{"formula": "ordered GaSi0.75Ge0.25Te", "sg": "Cm, no. 8", "xc": "vdW-DF", "E_mix (ref. GaGeTe and GaSiTe, both R-3m) [meV atom⁻¹]": 3.466}